Calculated properties

PET-OMat-S (machine-learned potential) gives FePtNi6 (#63) a G_VRH of 87.87 GPa, a VRH-averaged elastic modulus E of 228.2 GPa, a ν_VRH of 0.299, a polycrystalline longitudinal elastic wave velocity v_l of 5.322 km/s, a transverse acoustic velocity v_T in polycrystalline form of 2.852 km/s and a θ_D^el of 419.0 K.